formula, system, functional, remark, segregation energy from the fifth to the second atomic layer (negative if favourable) [eV], segregation energy from the fifth to the third atomic layer (negative if favorable) [eV]
unpassivated clean GaN(11-20) surface, "neutral Sb atom on N's site, slab model with a 1.14 nm² lateral cell", RPBE//r²SCAN+rVV10, r2SCAN+rVV10 missed its lab check; includes a rearrangement of the surface, -1.31, -0.52